{"compound": "Σ5 (310)[001] symmetric tilt grain boundary in bcc Nb", "method": "r2SCAN", "remark": "not checked against measurements", "ideal work of separation [J/m²]": 3.65}
{"compound": "InGaZnO4 (R3m) with Nb on 25% of the Ga sites (3.1×10²¹ cm⁻³)", "system": "crystal with Ga and Zn in separate layers, periodic array of neutral dopants, at the undoped r2SCAN lattice, site symmetry m, no spin-orbit coupling", "method": "r2SCAN", "remark": "the same calculation in HSE06 missed its lab check; another form is close in energy, and other methods may prefer it; the band is ill-defined, so it's taken as rigid; dopant states pin the Fermi level, so the carrier count is an estimate", "EF − EV [eV]": 3.726, "energy upshift ΔE of the fundamental absorption edge [eV]": 1.982}
{"compound": "gas-phase dissociative electron attachment e⁻ + GaMeCl → GaCl⁻ + CH3", "method": "CCSD(T)//ωB97X-D3(BJ)", "remark": "not checked against measurements", "thermochemical threshold Eth(0 K) [eV]": 0.62}
{"compound": "wurtzite GaN", "system": "gallium-site rhenium", "method": "r2SCAN with HSE06 band edges", "remark": "spin-orbit coupling matters here, and is left out; less sure for a partly filled d or f shell; a charge may not be stable; an unsure finite-size correction; the host's gap may be too narrow", "(4+/3+) transition level above the valence band [eV]": 0.22, "(4+/3+) transition level below the conduction band [eV]": 2.99}